{"compound": "orthorhombic BaIn2Ga(010)", "space_group": "Amm2", "system": "10.1 Å film", "method": "r²SCAN", "average nearest-neighbor distance ⟨dNN⟩ [Å]": 3.060, "z_max − z_min of the slab's atomic positions [Å]": 8.392, "smallest interatomic separation [Å]": 2.615}
{"compound": "tetragonal Mg2HfGa5(100)", "space_group": "I4/mmm", "system": "8.0 Å film", "method": "r²SCAN", "average nearest-neighbor distance ⟨dNN⟩ [Å]": 2.849, "z_max − z_min of the slab's atomic positions [Å]": 6.842, "smallest interatomic separation [Å]": 2.773}
{"compound": "RuB", "system": "(10-10) film, about 12 Å thick, with C for the outermost B", "method": "PBEsol", "average nearest-neighbor distance ⟨dNN⟩ [Å]": 2.125, "z_max − z_min of the atomic positions [Å]": 10.92, "first-neighbor distance from a substitutional site to the film's host atoms [Å]": 2.039}
{"compound": "tetragonal Mg5Se4Te(100)", "space_group": "I-4m2", "system": "4.3 Å film", "method": "HSE06", "average nearest-neighbor distance ⟨dNN⟩ [Å]": 2.513, "z_max − z_min of the slab's atomic positions [Å]": 3.521, "smallest interatomic separation [Å]": 2.490}
{"compound": "RbK4F5", "system": "(110) film, about 11 Å thick ({321} on the underlying cubic axes), with Tl for the outermost K", "method": "PBEsol", "average nearest-neighbor distance ⟨dNN⟩ [Å]": 2.506, "z_max − z_min of the atomic positions [Å]": 9.795, "first-neighbor distance from a substitutional site to the film's host atoms [Å]": 2.304}
{"compound": "orthorhombic Sr2LaF8(001)", "space_group": "Immm", "system": "18.2 Å film", "method": "r²SCAN", "average nearest-neighbor distance ⟨dNN⟩ [Å]": 2.427, "z_max − z_min of the slab's atomic positions [Å]": 16.06, "smallest interatomic separation [Å]": 2.169}
{"compound": "Pd3Sn4", "space_group": "R-3m", "system": "(10-11) surface, 11.0 Å film", "method": "r²SCAN", "average nearest-neighbor distance ⟨dNN⟩ [Å]": 2.693, "z_max − z_min of the slab's atomic positions [Å]": 9.331, "smallest interatomic separation [Å]": 2.647}
{"compound": "triclinic Ag5In2Sn2(001)", "space_group": "P-1", "system": "11.2 Å film", "method": "PBEsol", "average nearest-neighbor distance ⟨dNN⟩ [Å]": 2.828, "z_max − z_min of the slab's atomic positions [Å]": 9.117, "smallest interatomic separation [Å]": 2.797}